Simulation summary

DD-PBE0 on HSE06 geometries predicts that Ga on As's site next to Zn on Ga's site in zinc-blende GaAs (space group F-43m) (charge 0, spin 1/2, about Cs symmetry, nucleus: As with 4 Ga at 2.45 to 2.46 Å, 8.03 Å from the atom with the most spin, mean of 2 alike) (remark: probably depends on the cell's size; rough, as it's sensitive to the k-mesh) has a quadrupole coupling constant e²qQ/h of ⁷⁵As of -8.08 MHz.